With SevenNet-l3i5 (machine-learned potential), we obtain for tetragonal TaBaAsO2 (P4/mmm) an energy of formation of -1.8 eV per atom. Calculations on rhombohedral ZrZnO3 (R3c) with DFT-PBE (remark: doubtful) yield a hole mass (harmonic mean over directions) of 2.832 m_e. With DFT-PBE, we obtain for NaAuTe (P63/mmc) (+1% uniaxial strain along [0001], other dimensions held) a mean distance to the nearest neighbour of 2.973 Å, a shortest distance from Au to its first shell of neighbours of 2.714 Å and a longest distance from Au to its first shell of neighbours of 2.714 Å. Calculations on monoclinic SnSi2Ge3 (Cc) with B3LYP yield a calculated band gap of 1.4 eV. With PET-OMAD-S (machine-learned potential), we obtain for cubic ordered Zr0.5Ti0.5Ir2 (F-43m) an elastic constant C11 of 378.1 GPa, an elastic constant C12 of 205.3 GPa and an elastic constant C44 of -1.76 GPa. With PET-OMAD-S+D3(BJ) (machine-learned potential), we obtain for layered hexagonal AlN (started as P63/mmc) a bulk modulus of 218 GPa. In the lab, AlN (wurtzite, P63mc) shows a bulk modulus of 220 GPa. Calculations on trigonal Mo4S3Se3Te2 (P3m1) (+1.6% biaxial strain in the (0001) plane) with PET-OMat-S+D3(BJ) (machine-learned potential) yield an energy relative to the unstrained cell of 6.731 meV/atom and a mean in-plane stress, positive in tension of 3.313 GPa. Calculations on GaB2N3 (Imm2) (-0.8% biaxial strain in the (001) plane) with HSE06@PBE yield a calculated smallest direct gap of 4.601 eV. With DFT-PBEsol, we obtain for orthorhombic W3GeSi5 (Fmm2) (at 10 GPa) a longest distance from Ge to its first shell of neighbours of 2.616 Å and a change in volume of -3.995 %. With DFT (LDA), we obtain for SiPdGe (P4/nmm) a density of states within about 0.2 eV of the Fermi level of 0.462 states/eV per atom. Calculations on monoclinic ordered NiGe0.125Si0.875 (Pm) with LAK (remark: doubtful: it includes the strain energy of another functional's geometry) yield an energy of formation of -0.3 eV per atom. With PET-OMat-S (machine-learned potential), we obtain for a freestanding sheet of GeBi2Se2Te2 an energy of formation of -0.2 eV per atom.